DFT results

We ran MACE-MPA-0 (machine-learned potential) on the tin titanium oxide SnTiO₃ [Pm3̄m] (on the lattice of SnZrO3) and found that its Hill shear modulus is 40.32 GPa, its Hill-averaged Young's modulus is 103.9 GPa, its elastic stiffness coefficient c11 is 115.0 GPa, its elastic stiffness coefficient c12 is 65.55 GPa, its elastic stiffness coefficient c44 is 55.99 GPa and its Hill-averaged Poisson ratio is 0.289. We ran DFT (LDA) on a sheet of Ge2SSe (+1.2% biaxial strain in its plane) and found that its calculated bandgap is 1.41 eV. We ran DFT (PBEsol) on the yttrium carbide YC₆ [Pm3̄m] and found that its formation energy from the elements is 2.00 eV per atom. We ran DFT (r2SCAN) on the niobium tungsten oxide Nb₃WO₈ [Cmmm] and found that its mass per unit volume is 7.032 g/cc, its mean nearest-neighbour distance is 1.997 Å, its unit cell dimension a is 6.981 Å, its lattice parameter b is 7.014 Å, its unit cell dimension c is 5.696 Å and its mean distance between the tungsten site and the 6 closest atoms is 1.990 Å. We ran SCAN on AgO₄I [I4̄2m] (remark: doubtful: the gap is so narrow that the bands may be inverted) and found that its m_h* (harmonic average over directions) is 1.918 m_0. We ran DFT (PBEsol) on As₂FeAlO₆ [R3m] and found that its unit cell dimension a is 5.421 Å, its unit cell dimension c is 14.25 Å, its mass per unit volume is 4.515 g/cc and its mean nearest-neighbour distance is 1.848 Å. When TiSiO₄ [P6₃mc] (+0.5% biaxial strain in the (0001) plane) is calculated with hybrid DFT (HSE06), the calculated bandgap is 5.76 eV. When the indium gallium aluminum phosphide InGa₄AlP₆ [R3] (-2% biaxial strain in the (0001) plane) is calculated with RPBE, the calculated bandgap is 1.45 eV.